Computed values

r2SCAN predicts that VIr₃In₂(110) [P4/mmm, no. 123] (4.1 Å slab) has a D(E) averaged from about 0.2 eV below to about 0.2 eV above E_F of 0.685 states/eV per atom.
r2SCAN predicts that Au₂Pd₃Sn₂(001) [C2/m, no. 12] (6.5 Å slab) has a D(E) averaged from about 0.2 eV below to about 0.2 eV above E_F of 0.418 states/eV per atom.
PBEsol predicts that NbMoN(110) [P4/nmm, no. 129] (8.7 Å slab) has a D(E) averaged from about 0.2 eV below to about 0.2 eV above E_F of 0.488 states/eV per atom.
HSE06 predicts that the (10-10) surface of Zr2Sn [P63/mmc] (8.7 Å film) has a D(E) averaged from about 0.2 eV below to about 0.2 eV above E_F of 0.601 states/eV per atom.
r2SCAN predicts that a (110)-cut slab of GaGe₂Bi (around 8 angstroms thick, outermost bismuth swapped out for antimony) has a D(E) averaged from about 0.2 eV below to about 0.2 eV above E_F of 0.161 states/eV per atom.
PBEsol gives CaMg₂Zn₉(100) [C2/m, no. 12] (4.2 Å slab) (remark: doubtful) a D(E) averaged from about 0.2 eV below to about 0.2 eV above E_F of 0.505 states/eV per atom.
BLYP predicts that PtAl₄Ge [P4/mmm, no. 123] has a D(E) averaged from about 0.2 eV below to about 0.2 eV above E_F of 0.241 states/eV per atom.
r2SCAN gives the (110) surface of VRh2Ga [P4/mmm] (5.9 Å film) a D(E) averaged from about 0.2 eV below to about 0.2 eV above E_F of 0.810 states/eV per atom.
r2SCAN predicts that ScZrZn₂ [Fm3̄m, no. 225] has a D(E) averaged from about 0.2 eV below to about 0.2 eV above E_F of 0.830 states/eV per atom and an average Fermi velocity of 2.713 10⁵ m/s.
WC gives a (010) film of Y2CuTe (about 11 Å thick (on the ordered crystal's own axes), with S for the outermost Te) a D(E) averaged from about 0.2 eV below to about 0.2 eV above E_F of 0.748 states/eV per atom.
vdW-DF3-opt2 gives a (100)-cut slab of CaNi₂Ga₂ (around 8 angstroms thick, outermost calcium swapped out for strontium) a D(E) averaged from about 0.2 eV below to about 0.2 eV above E_F of 0.582 states/eV per atom.
PBEsol predicts that Ti₂AgCu₃ [P3m1, no. 156] has a D(E) averaged from about 0.2 eV below to about 0.2 eV above E_F of 0.810 states/eV per atom.
HSE06 predicts that CaLa₄Au₅(101) [P4/mmm, no. 123] (10.8 Å slab) has a D(E) averaged from about 0.2 eV below to about 0.2 eV above E_F of 0.631 states/eV per atom.
LDA gives the (100) surface of YSc2ZrSb2 [I4mm] (4.2 Å film) a D(E) averaged from about 0.2 eV below to about 0.2 eV above E_F of 1.841 states/eV per atom.
PBEsol gives MgSc₄Al₅(110) [P4/mmm, no. 123] (4.5 Å slab) a D(E) averaged from about 0.2 eV below to about 0.2 eV above E_F of 1.012 states/eV per atom.
r2SCAN+rVV10 predicts that CrRh₈(100) [I4/mmm, no. 139] (8.0 Å slab) has a D(E) averaged from about 0.2 eV below to about 0.2 eV above E_F of 1.157 states/eV per atom.
BEEF-vdW predicts that Sc₅PdGa₄ [P4/mmm, no. 123] has a D(E) averaged from about 0.2 eV below to about 0.2 eV above E_F of 0.463 states/eV per atom.
rMS-RPBEl gives LaYInGa [F-43m] a D(E) averaged from about 0.2 eV below to about 0.2 eV above E_F of 0.517 states/eV per atom and an average Fermi velocity of 4.539 10⁵ m/s.
r2SCAN predicts that NbSn₂S₄Se₂ [C2/m, no. 12] has a D(E) averaged from about 0.2 eV below to about 0.2 eV above E_F of 0.224 states/eV per atom.
WC gives body-centered tetragonal elemental tin [I4/mmm, no. 139] a D(E) averaged from about 0.2 eV below to about 0.2 eV above E_F of 0.531 states/eV per atom and an average Fermi velocity of 15.09 10⁵ m/s.
PBEsol predicts that Hf₄NbC₅ [I4/m, no. 87] has a D(E) averaged from about 0.2 eV below to about 0.2 eV above E_F of 0.205 states/eV per atom, a shear modulus (VRH average) of 202.9 GPa, an E_VRH of 484.7 GPa, a C11 of 559.2 GPa, a C12 of 126.9 GPa and a C13 of 109.0 GPa.
r2SCAN gives Ti₃WRu₄(112̄0) [R3̄m, no. 166] (6.5 Å slab) a D(E) averaged from about 0.2 eV below to about 0.2 eV above E_F of 0.739 states/eV per atom.
PBEsol predicts that Mg₂Zn₂Al(100) [P4/mbm, no. 127] (9.9 Å slab) has a D(E) averaged from about 0.2 eV below to about 0.2 eV above E_F of 0.429 states/eV per atom.
HSE06 predicts that CaRh₂GaSi(100) [I4mm, no. 107] (6.2 Å slab) has a D(E) averaged from about 0.2 eV below to about 0.2 eV above E_F of 0.532 states/eV per atom.